First-principles data

* gaseous tetrakis(dimethylamido)zirconium (Zr(NMe2)4), Zr atom (bonded to 4 N), one molecule in free space: HSE06 ΔSCF on r2SCAN+rVV10 geometries (remark: its lab check passed, but lacked some of these elements; less sure for a transition metal in a compound) Zr 3d5/2 CLS relative to Zr coordinated to 4 Cl in an isolated ZrCl4 molecule -4.13 eV
* hydroxylated monoclinic ZrO2(-111), with 4.5 bridging OH per nm², Zr atom (in C2H7NOZr; bonded to O and N, and to 3 O of the surface) of the adsorbed product of the step (O)2Zr(NMe2)2* + H2O → (O)2Zr(NMe2)(OH)* + HNMe2 (earlier: Zr(NMe2)4 binds at O-H and loses NMe2 as HNMe2, then the grafted group loses NMe2 as HNMe2 to another O-H), coverage 0.75 per nm²: r2SCAN ΔSCF on r2SCAN+rVV10 geometries (remark: not checked against measurements; the product may have lower forms; less sure for a transition metal in a compound) core-level Zr 3d5/2 binding-energy shift (relative to Zr bonded to 4 N in gaseous Zr(NMe2)4) 0.54 eV, initial-state part of the Zr 3d5/2 shift (relative to Zr bonded to 4 N in gaseous Zr(NMe2)4) 1.03 eV, final-state (screening) part of the Zr 3d5/2 shift (relative to Zr bonded to 4 N in gaseous Zr(NMe2)4) -0.49 eV